Task: estimate the DFT (PBEsol) result for CrZn2O4 (C2/c).
Answer: magnetic moment 0.3 μB/atom

Q: What does PBEsol+SOC give for Au12MoCr2 (I4/m)?
A: The magnetic moment is 0.5 μB/atom.

Task: estimate the DFT (PBEsol) result for Ta2MnS2Se4 (P3m1).
Answer: magnetic moment 0.3 μB/atom

Q: What does r2SCAN+rVV10 give for Tl2MnFCl3 (Immm) (remark: not the ground state)?
A: The magnetic moment is 0.7 μB/atom.

Q: What does r2SCAN meta-GGA give for TiMo4Co (C2/m) (on the lattice of TiMo4Al)?
A: The magnetic moment is 0.3 μB/atom.

Q: What does r2SCAN meta-GGA give for Sr4CrFeO6 (C2/m) (+0.8% uniaxial strain along [001])?
A: The magnetic moment is 0.0 μB/atom.

Q: What does HSE06 hybrid DFT give for AlFe3 (Fm-3m) (-2.4% uniaxial deformation along [111]) (remark: doubtful: the cells may be in different spin or electronic states, so their differences needn't come from the stated change)?
A: The magnetic moment is 2.1 μB/atom.
Experimentally, unstrained AlFe3 (Fm-3m) has a saturation moment per atom of 1.3 μB.

Task: estimate the r2SCAN meta-GGA result for Co2Mo3Nb4 (P-3m1).
Answer: magnetic moment 0.4 μB/atom